| Compound | Case | Theory | Remark | Binding energy of the Ru 3d5/2 photoemission line (zero at the Fermi level, calibrated using one measured line) [eV] | Ru 3d5/2 CLS relative to the substrate component [eV] | Initial-state contribution to the Ru 3d5/2 core-level shift relative to the substrate peak [eV] | Final-state term of ΔE_B(Ru 3d5/2) relative to the substrate peak [eV] |
|---|---|---|---|---|---|---|---|
| (2×2)-O/Ru(0001) (0.25 ML, hcp hollow) | surface Ru atom (bonded to 9 Ru, and to Cl of the adsorbate; 1.2 Å below the adsorbate-free surface's top heavy atom; one of 3 alike) beside intact adsorbed Si2Cl6, at a coverage of 0.99/nm² | r²SCAN ΔSCF on r²SCAN+rVV10 geometries | its lab check passed, but had no case like this; at best metastable, as a reacted form is lower | 279.69 | -0.31 | -0.27 | -0.04 |